DFT results

Calculations on the (100) surface of SrZn2GeSi [I4mm] (4.3 Å film) with r2SCAN+SOC (remark: doubtful: it includes the strain energy of another functional's geometry) yield a surface energy γ of 0.9 J/m2.